First-principles data

the aluminum tin oxide Al2SnO4 (space group Ama2) was studied in DFT (r2SCAN), where its energy of formation equals -2.68 eV per atom.
Within hybrid DFT (HSE06), farringtonite magnesium orthophosphate is found to have a theoretical least direct gap of 7.19 eV.
Within DFT (r2SCAN), intermetallic LaPdIn5 (space group P4/mmm) is found to have a shear modulus of 32 GPa and a Young's modulus of 82 GPa.
Within DFT (r2SCAN), the (001) surface of Mn5B3 (space group I4/mcm) (remark: on (001), O next to Mn, H to B and Mn) is found to have a barrier to splitting adsorbed H2O in r2SCAN of 0.45 eV, an energy of H2O's fragments side by side in r2SCAN of -1.95 eV and a transition-state energy for splitting H2O in r2SCAN of -0.266 eV.
The (0001) face of intermetallic LaMgNi2Sn2 (space group P-3m1) was studied in DFT (r2SCAN) (remark: on (0001), with the saddle 0.28 eV below the gas), where its barrier to splitting gaseous NH3 in r2SCAN equals 0.00 eV.
Within DFT (r2SCAN), the thorium germanide Th2Ge (space group I4/mcm) is found to have a shear modulus of 43 GPa and a Young's modulus of 111 GPa.
GaSiO3 (space group I41/a) was studied in hybrid DFT (HSE06), where its theoretical least direct gap equals 4.41 eV.
The (211) face of Ca2ZnAsN (space group P4/mmm) was studied in DFT (r2SCAN), where its work function equals 3.00 eV.